First-principles data

With r²SCAN+rVV10, we obtain for CsInTe2 (cesium indium telluride) (I4/mcm, no. 140) a ρ_calc of 5.35 g/cm^3, an E_hull (compound itself excluded from the hull) of -70 meV atom⁻¹ and an atomisation energy per atom of 3.01 eV/atom. Calculations on the Ca-Mg-Pd compound Ca2MgPd3 (R-3m, no. 166) with DFT (r2SCAN) yield a ρ_calc of 5.98 g/cm^3, an E_hull (compound itself excluded from the hull) of -1 meV atom⁻¹, an atomisation energy per atom of 3.72 eV/atom and a Fermi-level density of states of 0.32 per eV per atom. Calculations on orthorhombic BeSiN2 (Pna21) with r²SCAN+rVV10 yield a ρ_calc of 3.25 g/cm^3, an E_hull (compound itself excluded from the hull) of -150 meV atom⁻¹ and an atomisation energy per atom of 6.03 eV/atom. In experiments on BeSiN2 (Pna21), the density is 3.24 g/cm³ (298 K, X-ray). With DFT (r2SCAN), we obtain for the Li-Mg-Ga-Al compound Li4Mg2GaAl (P-4m2, no. 115) a ρ_calc of 2.04 g/cm^3, an E_hull (compound itself excluded from the hull) of 18 meV atom⁻¹, an atomisation energy per atom of 2.21 eV/atom and a Fermi-level density of states of 0.29 per eV per atom. Calculations on Y3Te5 (Pmmm) with r²SCAN+rVV10 yield a ρ_calc of 6.12 g/cm^3, an E_hull (compound itself excluded from the hull) of 153 meV atom⁻¹, an atomisation energy per atom of 4.62 eV/atom and a Fermi-level density of states of 0.20 per eV per atom. With DFT-PBEsol, we obtain for Nb3CAs (Cmcm) a ρ_calc of 8.37 g/cm^3, an E_hull (compound itself excluded from the hull) of -10 meV atom⁻¹ and a Fermi-level density of states of 0.49 per eV per atom. With DFT (r2SCAN), we obtain for the Ir-Zn-Ga compound IrZnGa2 (P42nm, no. 102) a ρ_calc of 9.31 g/cm^3 and an atomisation energy per atom of 3.96 eV/atom. Calculations on Cs6ZnTl6Ge6 (Pa-3) with DFT (r2SCAN) yield a ρ_calc of 5.13 g/cm^3, an E_hull (compound itself excluded from the hull) of 68 meV atom⁻¹ and an atomisation energy per atom of 2.32 eV/atom. Calculations on Cs3AlBi2 (Pbca) with r²SCAN+rVV10 yield a ρ_calc of 5.03 g/cm^3, an E_hull (compound itself excluded from the hull) of 32 meV atom⁻¹ and an atomisation energy per atom of 2.34 eV/atom. With DFT (r2SCAN), we obtain for TaW2Si6 (tantalum tungsten silicide) (C222, no. 21) a ρ_calc of 9.69 g/cm^3, an E_hull (compound itself excluded from the hull) of 55 meV atom⁻¹, an atomisation energy per atom of 6.06 eV/atom and a Fermi-level density of states of 0.21 per eV per atom. With DFT (r2SCAN), we obtain for YCo2Ge (yttrium cobalt germanide) (Pnma, no. 62) a ρ_calc of 7.19 g/cm^3, an E_hull (compound itself excluded from the hull) of 191 meV atom⁻¹, an atomisation energy per atom of 4.67 eV/atom and a Fermi-level density of states of 0.49 per eV per atom. Calculations on CuVO2 (copper vanadium oxide) (C2/m, no. 12) with r²SCAN+U yield a ρ_calc of 5.38 g/cm^3. With r²SCAN+rVV10, we obtain for RbLi2ErCl6 (rubidium lithium erbium chloride) (P312, no. 149) a ρ_calc of 2.83 g/cm^3 and an E_hull (compound itself excluded from the hull) of 31 meV atom⁻¹. With DFT (r2SCAN), we obtain for Ba3VTe5 (barium vanadium telluride) (P63/mcm, no. 193) a ρ_calc of 5.96 g/cm^3, an E_hull (compound itself excluded from the hull) of 55 meV atom⁻¹, an atomisation energy per atom of 4.00 eV/atom and a Fermi-level density of states of 0.11 per eV per atom. With DFT (r2SCAN), we obtain for TaNiGa (Cmcm) a ρ_calc of 12.42 g/cm^3, an E_hull (compound itself excluded from the hull) of 10 meV atom⁻¹, an atomisation energy per atom of 5.54 eV/atom and a Fermi-level density of states of 0.58 per eV per atom. With DFT (r2SCAN), we obtain for Mg3Ga2P4 (I-42m) a ρ_calc of 2.93 g/cm^3, an E_hull (compound itself excluded from the hull) of 211 meV atom⁻¹ and an atomisation energy per atom of 3.19 eV/atom. Calculations on iron disilicide (FeSi2) (Cmce, no. 64) with DFT (r2SCAN) yield a ρ_calc of 5.08 g/cm^3, an E_hull (compound itself excluded from the hull) of -100 meV atom⁻¹ and an atomisation energy per atom of 4.95 eV/atom. As measured, FeSi2 (Cmce) has a density of 4.93 g/cm³ (298 K, pycnometric). Calculations on tetragonal YOF (P4/nmm) with r²SCAN+U yield a ρ_calc of 5.14 g/cm^3. Experimentally, YOF (phase not stated) has a density of 5.18 g/cm³. Calculations on AlNOF4 (Pc, no. 7) with r²SCAN+rVV10 yield a ρ_calc of 2.87 g/cm^3, an E_hull (compound itself excluded from the hull) of -7 meV atom⁻¹ and an atomisation energy per atom of 4.59 eV/atom. With r²SCAN+rVV10, we obtain for InGaTe5 (indium gallium telluride) (I-4, no. 82) a ρ_calc of 5.92 g/cm^3, an E_hull (compound itself excluded from the hull) of 5 meV atom⁻¹ and an atomisation energy per atom of 2.89 eV/atom. With DFT (r2SCAN), we obtain for Cu5Te4 (copper telluride) (Amm2, no. 38) a ρ_calc of 7.19 g/cm^3, an E_hull (compound itself excluded from the hull) of 6 meV atom⁻¹, an atomisation energy per atom of 3.25 eV/atom and a Fermi-level density of states of 0.41 per eV per atom. With DFT-PBEsol, we obtain for the Pd-Cu-Be compound Pd2Cu5Be5 (P4/nmm, no. 129) a ρ_calc of 7.70 g/cm^3, an E_hull (compound itself excluded from the hull) of 19 meV atom⁻¹ and a Fermi-level density of states of 0.31 per eV per atom. Calculations on Ti2O3F2 (Immm, no. 71) with DFT (r2SCAN) yield a ρ_calc of 3.38 g/cm^3, an E_hull (compound itself excluded from the hull) of 21 meV atom⁻¹ and an atomisation energy per atom of 6.23 eV/atom. With r²SCAN+rVV10, we obtain for NaCa2N (sodium calcium nitride) (P-3m1, no. 164) a ρ_calc of 1.83 g/cm^3, an E_hull (compound itself excluded from the hull) of 12 meV atom⁻¹, an atomisation energy per atom of 3.28 eV/atom and a Fermi-level density of states of 0.32 per eV per atom.